Calculated properties

## Cu2ZnCl4 [I-42m, tetragonal]
MACE-MPA-0+D3(BJ) (machine-learned potential) results
shear modulus (VRH average): 10.10 GPa
VRH-averaged elastic modulus E: 26.98 GPa
elastic stiffness coefficient c11: 33.50 GPa
elastic stiffness coefficient c12: 21.04 GPa
elastic stiffness coefficient c13: 25.61 GPa
elastic stiffness coefficient c33: 37.50 GPa

## LaPdSb [F-43m, cubic]
B1WC results
calculated band gap: 0.9 eV

## Ca2HfSe4 [I4/mmm, tetragonal]
MACE-MPA-0 (machine-learned potential) results
lowest ω_opt(Γ) (< 0 if imaginary): -73.84 cm⁻¹

## Ca4TiSiO8 [Cmmm, orthorhombic]
r²SCAN results
volume: 11 Å3/atom

## Cu3Co [R-3m]
r²SCAN results
density: 9.014 g/cm3
average nearest-neighbour interatomic distance: 2.458 angstrom
unit cell dimension a: 8.049 angstrom
unit cell dimension c: 2.458 angstrom
average distance from the Co site to its 8 nearest neighbors: 2.462 angstrom

## PbZn3Se2Te2 [Pm]
PET-OMat-S (machine-learned potential) results
shear modulus (VRH average): 9.54 GPa
VRH-averaged elastic modulus E: 25.96 GPa
Poisson's ratio (Hill): 0.360
longitudinal acoustic velocity (polycrystalline average): 2.763 km/s
shear sound speed (polycrystalline): 1.291 km/s
Debye temperature from elastic constants: 139.9 K

## Ca2PbBr6 [C2/m, monoclinic], (001)-plane biaxial strain: +2.4%, cell clamped out of plane
rVV10 results
lowest ω_opt(Γ) (< 0 if imaginary): 14.70 cm⁻¹

## Ir5Au [P4/mmm, tetragonal]
LDA results
calculated band gap: 0.0 eV

## LaZr2Zn [P4/mmm]
r²SCAN results
density: 6.913 g/cm3
average nearest-neighbour interatomic distance: 2.997 angstrom
unit cell dimension a: 3.338 angstrom
unit cell dimension c: 8.335 angstrom
average distance from the Zr site to its 13 nearest neighbors: 3.230 angstrom

## Tl2MoO2S2 [C2/c, monoclinic]
LDA results
direction-averaged hole mass mh (harmonic mean): 1.114 m_e

## YSc2GaC [P4/mmm]
r2SCAN+rVV10 results
calculated band gap: 0.0 eV

## RbCdClBr2 [P21/m, monoclinic], +1.5% (001) biaxial strain
r²SCAN results
lowest ω_opt(Γ) (< 0 if imaginary): 36.57 cm⁻¹
orientationally averaged electronic relative permittivity εr,∞: 3.001
mean long-wavelength refractive index: 1.732